At the HSE06 level, substitutional rhenium on the silicon site in a-Si40N40O20 (avg. over sites) (remark: this method missed its lab check in oxides; a learned potential made the glass; only 3 of 6 sites gave a value; often inside a band) shows a vertical level above valence band (charge +1 to +2) of -0.50 eV and a vertical level below conduction band (charge +1 to +2) of 5.33 eV. At the HSE06 level, substitutional phosphorus on the aluminum site in a-Al40O60 (avg. over sites) (remark: this method missed its lab check; a learned potential made the glass) shows a vertical level above valence band (charge +1 to +2) of 0.70 eV, a vertical level below conduction band (charge +1 to +2) of 4.76 eV, a vertical level above valence band (charge +1 to 0) of 5.09 eV, a vertical level below conduction band (charge +1 to 0) of 0.37 eV, a vertical level above valence band (charge -1 to 0) of 2.48 eV and a vertical level below conduction band (charge -1 to 0) of 2.98 eV.